DFT results

monoclinic BiSbTe3 [#11], 2D sheet, 1 layer / RPBE+D3 / electron affinity 4.14 eV
GaAl4N5 [C2/m] / PBE / volume 8.7 Å³ per atom